Calculated properties

1. Tl3AsSe2S (Cm, monoclinic), +2.25% biaxial strain in the (001) plane: DFT (PBEsol) energy relative to the unstrained cell 2.021 meV/atom, mean in-plane stress, positive in tension 0.497 GPa
2. SrB2MnO6 (R-3): r2SCAN meta-GGA largest spin moment on one atom 2.940 μB
3. ReO3-type tungsten(VI) oxide, +2% uniaxial strain along [001], other dimensions held: GW (G₀W₀@LDA) calculated band gap 1.11 eV; vs expt.: WO3 (P21/c): band gap = 2.7 eV (n-type)
4. Hf3Ge2 (P4/mbm, tetragonal), +3.6% uniaxial strain along [110]: TPSS density of states within about 0.2 eV of the Fermi level 0.685 states/eV per atom
5. aluminum nitride (AlN) (Pa-3, cubic): DFT (PBEsol) mean electron mass 0.24 m_e
6. FeRuCo2Ni2 (Pm, monoclinic), -1% uniaxial strain along [010]: DFT (PBE) net moment 1.14 μB/atom
7. SrMg2Bi2 (P-3m1, trigonal): DFT (PBEsol) elastic constant C33 60.67 GPa, elastic constant C44 25.93 GPa, Poisson's ratio (Hill average) 0.234, longitudinal speed of sound in a polycrystal 3.400 km/s, transverse speed of sound in a polycrystal 2.003 km/s, elastic Debye temperature 209.6 K
8. Sr2GeMnO6 (P-3m1): DFT (PBEsol) (remark: not the ground state) volume 12.4 Å³/atom
9. Ca2FeSnO6 (P4/mmm, tetragonal): DFT (PBEsol) (remark: doubtful) density of states within about 0.2 eV of the Fermi level 0.120 states/eV per atom, spin polarisation near the Fermi level -26.12 %
10. Nb3P (I-42m, tetragonal): DFT (PBEsol) density 7.990 g/cm³, mean distance to the nearest neighbour 2.558 Å, lattice constant a 10.19 Å, lattice constant c 4.959 Å, mean distance from the Nb site to its first shell of neighbours 2.951 Å; vs expt.: Nb3P (P42/n): density = 7.875 g/cm³ (X-ray)
11. CdI2-type platinum diselenide, -3% biaxial strain in the (0001) plane: PBE+D3(BJ) strain normal to the (0001) plane 4.685 %
12. KCuMnN2 (P-4m2, tetragonal): SevenNet-0 (machine-learned potential) (remark: without LO-TO splitting) top optical phonon 450 cm-1
13. BaHfSi3O9 (P-6c2, hexagonal), +1.6% biaxial strain in the (0001) plane: r2SCAN meta-GGA (remark: doubtful) hole mass (harmonic mean over directions) 2.795 m_e, energy relative to the unstrained cell 3.639 meV/atom
14. HfTi3O8 (Cmmm, orthorhombic), -0.75% biaxial strain in the (010) plane: DFT (PBEsol) hole mass (harmonic mean over directions) 2.508 m_e, energy relative to the unstrained cell 2.662 meV/atom, mean in-plane stress, positive in tension -4.877 GPa
15. Mo3WS8 (P-6m2, hexagonal): GFN1-xTB (tight binding) (remark: doubtful: it relaxed to a cell whose proportions differ from the given one's by over 8%) hole mass (harmonic mean over directions) 0.862 m_e, shear modulus (Hill average) 27.12 GPa, Young's modulus (Hill average) 70.01 GPa, elastic constant C11 162.9 GPa, elastic constant C12 41.55 GPa
16. TiSi2-type titanium digermanide: r2SCAN meta-GGA density of states within about 0.2 eV of the Fermi level 0.327 states/eV per atom